r2SCAN+D3(BJ) gives gold(III) chloride (space group P21/c, No. 14) (+0.75% (001) biaxial strain) a strong-absorption edge at α = 10 × 10⁴ cm⁻¹ of 1.887 eV, a reflectance at 589 nm of 27.76 %, a n(589 nm) of 2.828, an absorption index k at 589 nm of 1.002, a n(193 nm) of 1.730 and an absorption index k at 193 nm of 0.481.

TASK gives AgScS2O8 (space group C2/m, No. 12) a strong-absorption edge at α = 10 × 10⁴ cm⁻¹ of 6.035 eV, a reflectance at 589 nm of 5.690 %, a n(589 nm) of 1.627, an absorption index k at 589 nm of 0.000, a n(193 nm) of 1.929 and an absorption index k at 193 nm of 0.498.

PBEsol predicts that Y2Ga4ScAlN8 (space group Amm2) has a strong-absorption edge at α = 10 × 10⁴ cm⁻¹ of 3.147 eV, a reflectance at 589 nm of 24.19 %, a n(589 nm) of 2.934, an absorption index k at 589 nm of 0.061, a n(193 nm) of 2.033 and an absorption index k at 193 nm of 1.992.

HSE06+D3 gives CBrN (space group I4mm, No. 107) (under 2 GPa) a strong-absorption edge at α = 10 × 10⁴ cm⁻¹ of 7.165 eV, a reflectance at 589 nm of 6.514 %, a n(589 nm) of 1.685, an absorption index k at 589 nm of 0.000, a n(193 nm) of 2.122 and an absorption index k at 193 nm of 0.001.

PBEsol gives CdNaF3 (space group R3c, No. 161) (-1% axial strain in the [11-20] direction) a strong-absorption edge at α = 10 × 10⁴ cm⁻¹ of 4.841 eV, a reflectance at 589 nm of 4.413 %, a n(589 nm) of 1.532, an absorption index k at 589 nm of 0.000, a n(193 nm) of 1.623 and an absorption index k at 193 nm of 0.486.

HSE06 predicts that normal spinel magnesium aluminate (under uniaxial strain of +1.5% in the [111] direction, other dimensions fixed) (remark: doubtful: the k-mesh, or the interpolation on it, may be too coarse) has a strong-absorption edge at α = 10 × 10⁴ cm⁻¹ of 7.341 eV.

r2SCAN+D3(BJ) predicts that HfO3 (space group Cmcm) (-1% biaxial strain in the (010) plane) has a strong-absorption edge at α = 10 × 10⁴ cm⁻¹ of 6.311 eV, a reflectance at 589 nm of 11.41 %, a n(589 nm) of 2.020, an absorption index k at 589 nm of 0.000, a n(193 nm) of 2.619 and an absorption index k at 193 nm of 0.198.

HSE06 gives Sr4GeSeI2 (space group P2/m, No. 10) a strong-absorption edge at α = 10 × 10⁴ cm⁻¹ of 1.821 eV, a reflectance at 589 nm of 23.58 %, a n(589 nm) of 2.669, an absorption index k at 589 nm of 0.712, a n(193 nm) of 2.040 and an absorption index k at 193 nm of 1.043.

B3LYP gives AgBaPTe4 (space group I-4, No. 82) a strong-absorption edge at α = 10 × 10⁴ cm⁻¹ of 2.077 eV, a reflectance at 589 nm of 32.49 %, a n(589 nm) of 3.555, an absorption index k at 589 nm of 0.560, a n(193 nm) of 1.794 and an absorption index k at 193 nm of 1.392.

When unstrained GeSe2 (phase not stated) is measured, the refractive index is 2.83 (at 589 nm, middle principal value). SCAN predicts that GeSe2 (space group P41212) (+3% shear strain between [100] and [001]) has a strong-absorption edge at α = 10 × 10⁴ cm⁻¹ of 2.086 eV, a reflectance at 589 nm of 34.91 %, a n(589 nm) of 3.811, an absorption index k at 589 nm of 0.524, a n(193 nm) of 1.943 and an absorption index k at 193 nm of 1.835.

r²SCAN gives Ga3AlAu4Zr4 (space group P-43m, No. 215) (under uniaxial strain of +3% in the [001] direction, other dimensions fixed) a strong-absorption edge at α = 10 × 10⁴ cm⁻¹ of 1.347 eV, a reflectance at 589 nm of 52.70 %, a n(589 nm) of 5.113, an absorption index k at 589 nm of 2.422, a n(193 nm) of 1.479 and an absorption index k at 193 nm of 2.070.

HSE06 gives LiHfPtGa (space group F-43m) a strong-absorption edge at α = 10 × 10⁴ cm⁻¹ of 2.585 eV, a reflectance at 589 nm of 39.91 % and a n(589 nm) of 4.431.